Computed values

Q: What does DFT-HSE06 give for AgGaI4 (I-4)?
A: The theoretical band gap E<sub>g</sub> is 3.3 eV.